2H-MoS2, Ni-for-Mo substitution (Ni_Mo) / DD-RSH-CAM / r_min(Ni–S), charge state q = 0: 2.36 angstrom / Ni displacement from the ideal lattice site, charge state 0: 0.19 angstrom / r_min(Ni–S), charge state q = -1: 2.33 angstrom / Ni displacement from the ideal lattice site, charge state -1: 0.33 angstrom / r_min(Ni–S), charge state q = -2: 2.33 angstrom / Ni displacement from the ideal lattice site, charge state -2: 0.34 angstrom